HSE06 run on CaCN2 (No. 152) finished: theoretical energy gap = 5.1 eV